Simulation summary

## β-FeB (Pnma), (001) surface, 4.0 Å film
DFT (PBE) results
density of states within about 0.2 eV of the Fermi level: 0.379 states/eV per atom
spin polarisation near the Fermi level: -43.48 %
largest spin moment on one atom: 2.356 μB

## lanthanum yttrium aluminum oxide LaYAl₂O₆ (R32), Si substituting for Al (SiAl), 1 in 8
DFT (PBEsol) results
remark: doubtful
net spin moment of the cell: 0.402 μB
largest spin moment on one atom: 0.022 μB

## BiI3-type iron trichloride
r²SCAN+rVV10 results
remark: not the ground state
largest spin moment on one atom: 3.992 μB
measured: ordered moment 4.3 μB (for Fe, 4.2 K)

## ordered Sn₀.₅Si₀.₅ (I4̄m2), (100) facet, 13.4 Å film
DFT (PBE) results
surface energy: 0.60 J/m²